DFT results

According to DFT (r2SCAN), the C-C pair (CAl–CAl) in sapphire (Al₂O₃) (charge -4, C1 symmetry, atom: the other of the defect's two C, with 1 C, 1 O and 1 Al as neighbours) has a highest single-atom vibrational wavenumber with all other atoms frozen of 1429 cm⁻¹, a single-atom vibrational frequency along the axis of intermediate stiffness with all other atoms frozen of 1099 cm⁻¹ and a single-atom vibrational frequency in the softest direction with all other atoms frozen of 533 cm⁻¹.
At the DFT (r2SCAN) level, the N-N pair (Nᵢ–Nᵢ) in diamond cubic Si (charge 0, C2h symmetry, atom: the other of the defect's two N, with 3 Si as neighbours) shows a highest single-atom vibrational wavenumber with all other atoms frozen of 959 cm⁻¹, a single-atom vibrational frequency along the axis of intermediate stiffness with all other atoms frozen of 656 cm⁻¹ and a single-atom vibrational frequency in the softest direction with all other atoms frozen of 293 cm⁻¹.